Within r²SCAN, an In atom (bonded to 5 O at 2.09 to 2.15 Å) in InGaZnO₄ in a low-density amorphous state at 5.53 g/cm³ (pristine, quenched model 3) (remark: such values missed their lab check, which had only other elements; a learned potential made the glass) is found to have a ¹¹⁵In quadrupolar coupling constant C_Q of 347 MHz and a quadrupolar asymmetry parameter η_Q of 0.18.